Ni$_{8}$CuAu in C2/m / r2SCAN / mean distance from Cu to its 12 nearest neighbours: 2.568 Å / mean distance from Au to its 12 nearest neighbours: 2.574 Å
RhPt2Cu2Ni3 in C2/m / r2SCAN / mean distance from Cu to its 12 nearest neighbours: 2.600 Å / mean distance from Ni to its 12 nearest neighbours: 2.600 Å
VPd$_{6}$Cu$_{2}$ in C2/m / PBEsol / mean distance from Cu to its 12 nearest neighbours: 2.676 Å